Compound, Symmetry, Functional, Mean atomic volume [Å³/atom]
tetragonal InSc intermetallic, #123, DFT-r2SCAN, 22.3